- orthorhombic Mg-Rh-In compound MgRhIn4 [No. 51]: r²SCAN imaginary part of the interband dielectric function at 3 eV 16, imaginary part of the interband dielectric function at 5 eV 5.3
- orthorhombic lanthanum rhodium antimonide LaRh2Sb [No. 62]: r²SCAN imaginary part of the interband dielectric function at 3 eV 13, imaginary part of the interband dielectric function at 5 eV 8.5
- tetragonal Mg-V-Ir compound MgV4Ir5 [No. 123]: r²SCAN imaginary part of the interband dielectric function at 3 eV 26, imaginary part of the interband dielectric function at 5 eV 11
- Sr2Pd2Si [C2/c]: r²SCAN imaginary part of the interband dielectric function at 0.5 eV 53, imaginary part of the interband dielectric function at 0.75 eV 25, imaginary part of the interband dielectric function at 1 eV 24, imaginary part of the interband dielectric function at 1.25 eV 21, imaginary part of the interband dielectric function at 1.5 eV 17, imaginary part of the interband dielectric function at 2 eV 14
- Ba3AuGa [Fmmm]: r²SCAN imaginary part of the interband dielectric function at 3 eV 5.6, imaginary part of the interband dielectric function at 5 eV 5.1
- tetragonal Sr2Au4Ge3Bi [No. 115]: r²SCAN imaginary part of the interband dielectric function at 0.5 eV 84, imaginary part of the interband dielectric function at 0.75 eV 44, imaginary part of the interband dielectric function at 1 eV 21, imaginary part of the interband dielectric function at 1.25 eV 20, imaginary part of the interband dielectric function at 1.5 eV 15, imaginary part of the interband dielectric function at 2 eV 11
- orthorhombic Mg-Rh-Ir compound Mg6RhIr [No. 25]: r²SCAN imaginary part of the interband dielectric function at 0.5 eV 56, imaginary part of the interband dielectric function at 0.75 eV 52, imaginary part of the interband dielectric function at 1 eV 34, imaginary part of the interband dielectric function at 1.25 eV 22, imaginary part of the interband dielectric function at 1.5 eV 20, imaginary part of the interband dielectric function at 2 eV 18
- rhombohedral copper silver sulfide CuAg4S2 [No. 166]: r²SCAN imaginary part of the interband dielectric function at 0.5 eV 1.2, imaginary part of the interband dielectric function at 0.75 eV 2.2, imaginary part of the interband dielectric function at 1 eV 4.8, imaginary part of the interband dielectric function at 1.25 eV 6.2, imaginary part of the interband dielectric function at 1.5 eV 6.2, imaginary part of the interband dielectric function at 2 eV 7.3